Computed values

GGA-PBEsol run on 33R-SiC (R3m), [11-20] axis strained uniaxially by +3% (remark: doubtful: the result may have an error that comes from the set-up or the analysis) finished: electron effective mass = 0.45 m_e [measured: unstrained SiC (α, wurtzite, P63mc): electron mass 0.6 m_e]
RPBE run on cubic K4SnS4 (P-43m), -1.5% isotropic strain within the (001) plane finished: electron effective mass = 0.46 m_e
PW91 run on monoclinic BaNCTeCl (P21/m) finished: electron effective mass = 1.42 m_e
GGA-PBE run on trigonal Cs4Cu6Te5 (P31m) finished: electron effective mass = 0.51 m_e
r²SCAN run on tetragonal Pb5STe4 (I4/mmm) finished: electron effective mass = 0.23 m_e
GGA-PBEsol run on rhombohedral InAl4P2As3 (R3m), [0001] axis strained uniaxially by -1% finished: electron effective mass = 0.33 m_e
GGA-PBE run on rhombohedral BaTiO3 finished: electron effective mass = 1.46 m_e [measured: BaTiO3 (phase not stated): electron mass 10 m_e (smallest effective mass, slightly oxygen-deficient)]
GGA-PBE run on rhombohedral Li2NbAsO6 (R-3) finished: electron effective mass = 0.73 m_e